formula & space group & case & method & lowest zone-centre optic mode frequency (negative when imaginary) [cm^-1] \\
\hline
YTiTa$_2$O$_8$ & P2, #3 & - & SevenNet-0 (machine-learned potential) & 86.83 \\
Sn$_3$SeTe$_2$ & P-3m1, #164 & +1% uniaxial deformation along [0001] & vdW-DF3-opt2 & -34.15 \\
CoPt3Cu4 & C2/m & - & SevenNet-l3i5 (machine-learned potential) & 51.59 \\
C$_9$H$_7$N$_3$OTe & P-1, #2 & - & rVV10 & 43.64 \\
ordered Cs$_{0.5}$Li$_{1.5}$S & P-4m2, #115 & - & SevenNet-0 (machine-learned potential) & -202.6 \\
ordered InSe$_{0.5}$S$_{0.5}$ & R3m, #160 & - & r²SCAN+D3(BJ) & 44.32 \\
La$_2$Ru$_3$CoGa$_4$ & P-4m2, #115 & - & PET-OMat-S (machine-learned potential) & 57.10 \\
Nb$_3$Ru$_4$Ti & I4/mmm, #139 & - & PET-OMat-S (machine-learned potential) & 100.5 \\